Simulation summary

PBEsol ΔSCF on r2SCAN+rVV10 geometries predicts that a Cl atom (bonded to Ti, and to 2 Hf of the surface) of intact adsorbed TiCl4 on clean monoclinic HfO2(001) surface (adsorbed at an areal density of 0.95/nm²) (remark: its lab check passed, but had no case like this; the surface is metastable, as it has a lower form; at best metastable, as a reacted form is lower) has a Cl 2p3/2 core ionization energy (relative to the vacuum level of the surface with no adsorbate, calibrated using one experimental peak) of 204.91 eV.
RPBE ΔSCF on r2SCAN+rVV10 geometries predicts that a Cl atom (in Cl3Si; bonded to Si; one of 2 alike) of reacted SiHCl3 (split into Cl3Si (on Pt) and H (on Pt)) on clean (111) surface of platinum (adsorbed at an areal density of 0.94/nm²) (remark: its lab check passed, but had no case like this; other products may be lower) has a Cl 2p3/2 core-level binding energy relative to EF (calibrated against one experimental peak) of 198.82 eV.
PBEsol ΔSCF on r2SCAN+rVV10 geometries predicts that a Cl atom (bonded to Hf, and to Si of the surface; one of 2 alike) of intact adsorbed HfCl4 on pristine β-Si3N4(10-10) (adsorbed at an areal density of 0.76/nm²) (remark: its lab check passed, but had no case like this; partly dissociated, with a bond stretched by over 18%; at best metastable, as a reacted form is lower) has a Cl 2p3/2 core ionization energy (relative to the vacuum level of the surface with no adsorbate, calibrated using one experimental peak) of 206.18 eV.
HSE06 ΔSCF on r2SCAN+rVV10 geometries predicts that a Cl atom (bonded to B) of intact adsorbed BCl3 on hydroxylated (0001) surface of wurtzite ZnO with 5.6 bridging OH groups per nm² (adsorbed at an areal density of 0.92/nm²) (remark: its lab check passed, but had no case like this; the slab has an unscreened polarization field; the slab's own field lowers the top's lines by roughly 0.2 eV against the substrate's; at best metastable, as a reacted form is lower; a bond of the surface opens) has a Cl 2p3/2 core ionization energy (relative to the vacuum level of the surface with no adsorbate, calibrated using one experimental peak) of 202.07 eV.
PBEsol ΔSCF on r2SCAN+rVV10 geometries gives a Cl atom (bonded to S; one of 2 alike) of intact adsorbed SOCl2 on Ru(0001)-(2×2) with 0.25 ML of O in hcp sites (adsorbed at an areal density of 0.99/nm²) (remark: at best metastable, as a reacted form is lower) a Cl 2p3/2 core-level binding energy relative to EF (calibrated against one experimental peak) of 198.29 eV.
RPBE ΔSCF on r2SCAN+rVV10 geometries predicts that a Cl atom (in AlCl2; bonded to Al, and to Ti of the surface; one of 2 alike) of the adsorbed product of the step AlCl3 → AlCl2* + Cl* on bare TiN(100) (coverage 0.86 per nm²) (remark: its lab check passed, but had no case like this; the product may have lower forms) has a Cl 2p3/2 core-level binding energy relative to EF (calibrated against one experimental peak) of 199.43 eV.
PBEsol ΔSCF on r2SCAN+rVV10 geometries predicts that a Cl atom (bonded to Al of the surface) of the adsorbed product of the step BCl3 → BCl2* + Cl* on clean α-Al2O3(0001) (adsorbed at an areal density of 0.73/nm²) (remark: its lab check passed, but had no case like this; the product may have lower forms) has a Cl 2p3/2 core ionization energy (relative to the vacuum level of the surface with no adsorbate, calibrated using one experimental peak) of 203.27 eV.
RPBE ΔSCF on r2SCAN+rVV10 geometries gives a Cl atom (bonded to Si) of intact adsorbed SiMe2Cl2 on Ir(111) with a quarter monolayer of O adsorbed at fcc hollows in a (2×2) pattern (adsorbed at an areal density of 0.98/nm²) (remark: its lab check passed, but had no case like this; at best metastable, as a reacted form is lower; the hole is probably overscreened in this small cell) a Cl 2p3/2 core-level binding energy relative to EF (calibrated against one experimental peak) of 199.82 eV.